DFT results

optB88-vdW//rev-vdW-DF2 predicts that the CH<sub>3</sub>C(CH<sub>2</sub>)C(CH<sub>2</sub>)(CH<sub>3</sub>)O/Ru(0001) adsorption system (remark: the same calculation in rev-vdW-DF2 missed its lab check) has a formation energy w.r.t. CH<sub>4</sub>(g) + H<sub>2</sub>O(g) + H<sub>2</sub>(g) of 4.00 eV.
RPBE//rev-vdW-DF2 predicts that SiFN(CH<sub>3</sub>)<sub>2</sub>(ads) on IrSi(011) (b < a < c setting) with outermost Si layer (remark: the same calculation in rev-vdW-DF2 missed its lab check) has a formation energy against CH<sub>4</sub>(g), NH<sub>3</sub>(g), SiH<sub>4</sub>(g), HF(g) and H<sub>2</sub>(g) of -0.49 eV.
r²SCAN predicts that amorphous gallium zinc oxide (Ga:Zn = 1:5 in atomic ratio) with interstitial oxygen (at a site where it rests at charge 0 as a peroxide ion, with O bonded to Zn at 2.01 Å, Zn at 2.05 Å, Zn at 2.08 Å, and O bonded to Zn at 2.00 Å, Zn at 2.14 Å, Fermi level at the conduction band minimum, against ½O2) (remark: a learned potential made the glass; not checked against measurements, and a related check on crystals missed; one site in one model; includes a lasting rearrangement of the glass) has a formation energy in charge state -2 of -1.27 eV.
HSE06 gives amorphous indium gallium zinc oxide (In:Ga:Zn = 1:1:4 in atomic ratio) with interstitial oxygen (at a site where it rests at charge 0 as a peroxide ion, with O bonded to Zn at 1.94 Å, Zn at 2.02 Å, Zn at 2.26 Å, and O bonded to In at 2.11 Å, In at 2.19 Å, Fermi level at the conduction band minimum, against ½O2) (remark: a learned potential made the glass; not checked against measurements, and a related check on crystals missed; a single hole may be bound too weakly; one site in one model) a formation energy in charge state -1 of 0.74 eV.
r²SCAN+rVV10//rev-vdW-DF2 gives the C adatom on Si-terminated C54-TiSi<sub>2</sub>(111) with 13.2 preadsorbed Si atoms per nm² (1.36 nm² cell) (remark: the same calculation in rev-vdW-DF2 missed its lab check on clean surfaces; the search may have missed a lower arrangement of the layer) an energy of formation from CH<sub>4</sub>(g) and H<sub>2</sub>(g) of 1.52 eV.
DD-PBE0 predicts that amorphous indium gallium zinc oxide (In:Ga:Zn = 3:1:2 in atomic ratio) with interstitial fluorine (mean over sites, Fermi level at the conduction band minimum, against ½F2) (remark: a learned potential made the glass; not checked against measurements) has a formation energy in charge state -1 of -3.34 eV.
RPBE//rev-vdW-DF2 gives adsorbed Ta(CH<sub>3</sub>NCH<sub>2</sub>)(N(CH<sub>3</sub>)<sub>2</sub>) on Al<sub>3</sub>Ta(110) with Al termination (remark: the same calculation in rev-vdW-DF2 missed its lab check) a formation energy ΔE<sub>f</sub> with respect to solid tantalum and gaseous CH<sub>4</sub>, NH<sub>3</sub> and H<sub>2</sub> of 4.59 eV.
HSE06 predicts that a single Cl-for-O substitution in an amorphous oxide with cation composition In:Ga:Zn = 5:1:3 (at an O site originally bonded to Zn at 1.99 Å, In at 2.08 Å, Zn at 2.12 Å, In at 2.19 Å, Fermi level at the conduction band minimum, against ½Cl2 and ½O2) (remark: a learned potential made the glass; not checked against measurements; one site in one model; may include the glass's own relaxation; includes a lasting rearrangement of the glass) has a formation energy in charge state -1 of 3.60 eV.
DD-PBE0 predicts that a single F-for-O substitution in an amorphous oxide with cation composition In:Ga:Zn = 3:2:1 (at an O site originally bonded to Ga at 2.00 Å, In at 2.15 Å, In at 2.17 Å, In at 2.23 Å, Fermi level at the conduction band minimum, against ½F2 and ½O2) (remark: a learned potential made the glass; not checked against measurements; one site in one model) has a formation energy in charge state +1 of -0.83 eV.
RPBE//rev-vdW-DF2 predicts that surface-bound MoO(OH)Cl<sub>2</sub> on (10-11)-oriented hexagonal MoSi<sub>2</sub> with silicon termination (remark: the same calculation in rev-vdW-DF2 missed its lab check; some starts fell apart, so it may be short-lived) has a formation energy ΔE<sub>f</sub> with respect to solid molybdenum and gaseous HCl, H<sub>2</sub>O and H<sub>2</sub> of -1.96 eV.
DD-PBE0 predicts that interstitial N<sub>2</sub> in amorphous Ga-Zn-O (Ga:Zn = 2:1) (at a site beside a void where it rests at charge 0 as an N2 molecule, with N bonded to no metal, and N bonded to Zn at 2.20 Å, Fermi level at the conduction band minimum, against N2 gas) (remark: a learned potential made the glass; not checked against measurements; without dispersion; one site in one model) has a formation energy in charge state 0 of 1.29 eV.
HISS gives a-ZrO<sub>2</sub>/a-Al<sub>2</sub>O<sub>3</sub> interface with a nearby oxygen vacancy (0.1 Å into the amorphous Al2O3 from interface 1, at a site bonded to 1 Al + 2 Zr, Fermi level at the VBM of amorphous ZrO2, against O2 molecules) (remark: one site in one model; the defect moves or rebonds away from this site; not checked against measurements) a defect formation energy in charge state +1 of 0.79 eV.